r2SCAN+rVV10 predicts that ordered Mg₀.₂₅Zn₀.₁₂₅Cd₀.₆₂₅O in Cm, monoclinic (remark: doubtful: it includes the strain energy of another functional's geometry) has an energy of mixing from MgZn3O4 and MgCd3O4 in the Cmc21 structure of 7.104 meV/atom.